Calculated properties

| Formula | Symmetry | System | Method | Remark | Result |
|---|---|---|---|---|---|
| amorphous In-Ga oxide (In:Ga = 3:1) | - | O atom (neighbours In at 2.11 Å (which has 5 O), In at 2.14 Å (5 O), In at 2.25 Å (5 O), In at 2.55 Å (5 O); 2.35 Å from the defect) at an O vacancy (charge +2; the missing O was bonded to 3 In; nearest metals In at 2.2 Å, In at 2.3 Å, In at 2.4 Å, Ga at 3.6 Å and Ga at 3.8 Å) | r2SCAN with a full core hole | such values missed their lab check; a learned potential made the glass; includes a lasting rearrangement of the glass | shift in the O K-edge absorption threshold with respect to the same atom without the defect 0.00 eV; O K-edge XANES centroid shift (same atom, with defect minus without) -0.09 eV |
| ZrSi2 | Cmcm | dissolved Ta, rich limits set by the pure elements or spontaneous vacancies, ignoring other compounds | optB86b-vdW on r2SCAN geometries | the same calculation in r2SCAN missed its lab check | activation energy for Zr-vacancy-mediated diffusion at equilibrium under Zr-rich conditions, referenced to the most stable site 9.08 eV; equilibrium activation energy for diffusion by the Zr vacancy mechanism, relative to its most stable site (Si-rich limit) 6.43 eV |
| 4H-SiC | - | pair made of S on the C site and a vacant C site, 4H polytype, charge 0, on the C site with 4 Si at 1.88 to 1.90 Å, atom: S with 4 Si at 2.15 to 2.45 Å, part of the defect | HSE06 ΔSCF on r2SCAN geometries | such values missed their lab check, which had only other elements | S 2p XPS chemical shift vs. S on the C site (q = +2) -1.48 eV |
| theta-Al2O3 | C2/m | Si on Al's site next to a vacancy of O, charge 0, spin 1/2, on the Al site with 4 O at a mean 1.77 Å and the O site with 3 Al at a mean 1.79 Å, about C1 symmetry, nucleus: O with 1 Si at 1.70 Å and 2 Al at 1.88 to 1.94 Å, 4.27 Å from the atom with the most spin | DD-PBE0 on HSE06 geometries | - | isotropic part of the ¹⁷O hyperfine tensor -45.7 MHz; uniaxial hyperfine constant b of the oxygen-17 nucleus (A∥ = a + 2b) -4.83 MHz; Voronoi spin population of the atom 0.030 electrons |